When Y_Ti in Si2 Ti1 in Cmcm (Δμi ≤ 0 and vacancy E_f ≥ 0 as the only bounds on the rich limits, no limits from other compounds) is calculated with PBEsol on r²SCAN geometries (remark: not checked against measurements), the solution energy of Y under Ti-rich conditions, relative to bulk Y is 1.21 eV and the solution energy of Y under Si-rich conditions, relative to bulk Y is -0.81 eV.
When Osᵢ in N3 Nb4 in I4/mmm is calculated with optB86b-vdW on r²SCAN geometries (remark: not checked against measurements), the solution energy of Os relative to bulk Os is 6.10 eV.